First-principles data

## Cu3AlTe4 (I-42m), neutral Cu vacancy (site 1 of 2), 32-atom cell
r2SCAN+SOC results
DOS near EF (about ±0.4 eV): 0.582 states/eV per atom

## Hf₃Au₂CuAl₃ (P31m), Al_Hf×, 27-atom cell
LDA results
DOS near EF (about ±0.4 eV): 0.464 states/eV per atom

## orthorhombic YTiO₃, S_O (4-fold site), 1 in 24
GGA-PBEsol results
remark: doubtful: the moment doesn't fit the electron count, so bands are partly filled on this k-mesh
DOS near EF (about ±0.4 eV): 0.424 states/eV per atom
near-EF spin polarization: 58.75 %
total spin moment ms of the cell: 7.763 μB
maximum atom-resolved spin moment: 0.663 μB

## In₅S₈ (I4̄m2)
r²SCAN results
DOS near EF (about ±0.4 eV): 0.713 states/eV per atom

## WPt₃ (Pmmn), V_Pt× (site 2 of 2), 32-atom cell
GGA-PBEsol results
DOS near EF (about ±0.4 eV): 0.594 states/eV per atom

## Ba4HfSnRu2O12 (R-3m)
N12 results
DOS near EF (about ±0.4 eV): 0.306 states/eV per atom
near-EF spin polarization: -73.13 %
maximum atom-resolved spin moment: 1.334 μB

## MnGaGe (P4/nmm), Si_Ga, 1 in 8
HSE results
DOS near EF (about ±0.4 eV): 0.292 states/eV per atom
near-EF spin polarization: -7.85 %
total spin moment ms of the cell: 30.56 μB
maximum atom-resolved spin moment: 4.033 μB

## TiMo2RuN4 (P-3m1), B substituting for N (next to 3 Mo and 3 Ru), 1 in 16
SG4 results
DOS near EF (about ±0.4 eV): 0.577 states/eV per atom

## Hf4TiV2N7 (R3m), Zr substituting for Hf (site 4 of 4), 25% Zr
GGA-PBEsol results
remark: not the ground state; doubtful
DOS near EF (about ±0.4 eV): 0.488 states/eV per atom

## 2H-TaSe₂, Sn_Se, 1 in 16
r²SCAN results
remark: doubtful: the cells may differ in a second way, such as a distortion that only some of them made, so their differences needn't come from the stated change
DOS near EF (about ±0.4 eV): 0.534 states/eV per atom

## L12 Ni₃Ge, Mo_Ge, 25% Mo
GGA-PBEsol results
DOS near EF (about ±0.4 eV): 0.697 states/eV per atom

## HfNb₂AlC₂ (P6₃/mmc)
HSE results
DOS near EF (about ±0.4 eV): 0.241 states/eV per atom
modulus of rigidity (Hill average): 147.8 GPa
isotropic Young's modulus in the Voigt–Reuss–Hill (VRH) scheme: 358.1 GPa
second-order elastic constant C11: 406.8 GPa
second-order elastic constant C12: 103.1 GPa
second-order elastic constant C13: 123.1 GPa

## LaRu2GeP (I4mm), neutral Ge-on-Ru antisite, 25-atom cell
rev-vdW-DF2 results
DOS near EF (about ±0.4 eV): 0.502 states/eV per atom

## TiPt₂Al (P4/mmm), under -1% of biaxial strain in the (001) plane
MS-B86bl results
DOS near EF (about ±0.4 eV): 0.625 states/eV per atom

## LaCuO3 (Imma), Pd substituting for Cu, 1 in 8
GGA-PBEsol results
DOS near EF (about ±0.4 eV): 0.274 states/eV per atom

## Mo₂InGaO₈ (Imm2)
BEEF-vdW results
DOS near EF (about ±0.4 eV): 0.319 states/eV per atom
near-EF spin polarization: 57.02 %
maximum atom-resolved spin moment: 1.181 μB